DFT results

When the transition state of the gas-phase protolysis Hf(N(CH3)2)4 + (CH3)2NNH2 → Hf(CH3N(CH3)NH)(N(CH3)2)3 + HN(CH3)2 (singlet path) is calculated with ωB97X-D3(BJ), the length of the forming H–N bond is 1.35 angstrom and the Mayer bond order between the bond-forming H and N atoms is 0.39.
When the product complex of the gas-phase protolysis Nb((CH3)3CN)(N(CH3)2)3 + (CH3)2NNH2 → Nb(CH3N(CH3)NH)((CH3)3CN)(N(CH3)2)2 + HN(CH3)2 (singlet state) is calculated with ωB97X-D3(BJ), the H-N internuclear distance for the bond formed in going from reactants to products is 1.03 angstrom and the Mayer bond order of the new H–N bond made by the reaction is 0.91.
We ran ωB97X-D3(BJ) on the transition state of the gas-phase reaction MoCp2 + SiH3NHSiH3 → MoH(N(SiH3)2)Cp2 (triplet path; second reactant: a molecular model of an imide bridge; surface modeled: silicon nitride) and found that its r(H–N) for the bond being broken is 1.68 angstrom, its order of the breaking hydrogen-nitrogen bond from Mayer analysis is 0.10, its length of the forming Mo–H bond is 1.68 angstrom, its Mayer bond order between the bond-forming Mo and H atoms is 0.68, its length of the forming Mo–N bond is 2.82 angstrom and its Mayer bond order between the bond-forming Mo and N atoms is 0.23.
We ran ωB97X-D3(BJ) on the gas-phase addition Mo((CH3)3CN)2Cl2 + NH3 → Mo((CH3)3CNH)((CH3)3CN)(NH2)Cl2 and found that its r(H···N) in the product (cleaved bond) is 3.53 angstrom, its Mayer bond order of the broken H-N bond in the product is 0.00, its newly formed Mo–N bond distance in the product is 1.92 angstrom, its Mayer bond order between the newly bonded Mo and N atoms in the product is 1.24, its newly formed H–N bond distance in the product is 1.02 angstrom and its Mayer bond order between the newly bonded H and N atoms in the product is 0.93.
When the transition state of the gas-phase reaction MoO2(acac)2 + SiH3NHSiH3 → MoO(N(SiH3)2)(acac)2(OH) (singlet path; second reactant: a molecular model of an imide bridge; surface modeled: silicon nitride; acac: acetylacetonate) is calculated with ωB97X-D3(BJ), the r(H–N) for the bond being broken is 1.31 angstrom, the order of the breaking hydrogen-nitrogen bond from Mayer analysis is 0.36, the length of the forming Mo–N bond is 2.27 angstrom, the Mayer bond order between the bond-forming Mo and N atoms is 0.59, the length of the forming H–O bond is 1.17 angstrom and the Mayer bond order between the bond-forming H and O atoms is 0.54.